Crystal  Space group  System  Theory  Density of states within about 0.4 eV of the Fermi level [states/eV per atom]
3R-NbS2  R3m  Sb substituting for Nb, 14.3% Sb  r2SCAN meta-GGA  0.372
TiInO3  R3c, #161  -  DFT (PBEsol)  0.413
CoNiAl2  Pmma, #51  -  DFT (PBEsol)  0.542
PdSeS  P21/c, #14  -  DFT (PBE)  0.239